DFT results

| Compound | Space group | System | Theory | Volume [Å³ per atom] |
|---|---|---|---|---|
| AgCuIn$_{2}$Te$_{4}$ | I$\bar{4}$2m, No. 121 | under biaxial strain of -1% in the (001) plane | DFT-HSE06 | 32 |